| crystal | space group | theory | electronic permittivity | lowest optical vibration at Γ [cm⁻¹] | highest vibration at Γ, with the longitudinal shift [cm⁻¹] |
|---|---|---|---|---|---|
| delafossite AgScO2 | R-3m | HSE06 | 4.79 | 95 | 700 |